1. (061) Sc₂Ni₃Ga₅ surface (space group Cmc2₁), spin polarization neglected: r2SCAN surface energy per unit area 1.5 J m-2
2. (118) TiAl₂ surface (space group I4₁/amd): r2SCAN surface energy per unit area 1.8 J m-2
3. L12 TaCo3 (space group Pm-3m), (100) surface: r2SCAN surface energy per unit area 2.7 J m-2
4. (100) TbCr₄Al₈ surface (space group I4/mmm): r2SCAN surface energy per unit area 1.5 J m-2
5. (011) LaNb₇O₁₂ surface (space group P2₁/c): r2SCAN surface energy per unit area 1.3 J m-2
6. (0001) TcRu surface (space group P6̄m2): r2SCAN surface energy per unit area 2.6 J m-2
7. trigonal Te (space group P3121), (20-21) surface: r2SCAN+rVV10 surface energy per unit area 0.3 J m-2
8. Dy2V2O7 (space group Fd-3m), (111) surface: r2SCAN surface energy per unit area 0.9 J m-2
9. ZrSnTe4 (space group P2/m), (102) surface: r2SCAN surface energy per unit area 0.0 J m-2
10. TiTa5C6 (space group C2/m), (10-1) surface: r2SCAN surface energy per unit area 1.8 J m-2
11. Ca2P2Se6 (space group P21/c), (10-2) surface: r2SCAN surface energy per unit area 0.3 J m-2
12. HgCdSeS (space group R3m), (01-18) surface: r2SCAN surface energy per unit area 0.3 J m-2
13. (111) A15 V₃Ir surface: r2SCAN surface energy per unit area 3.4 J m-2
14. (110) Sr₅Cr₃F₁₉ surface (space group P1): r2SCAN (remark: may be polar) surface energy per unit area 0.6 J m-2
15. (111) lithium nickel oxide surface (space group C2/m): r2SCAN surface energy per unit area 0.6 J m-2
16. (0001) Zr₅HgPb₃ surface (space group P6₃/mcm): r2SCAN surface energy per unit area 1.4 J m-2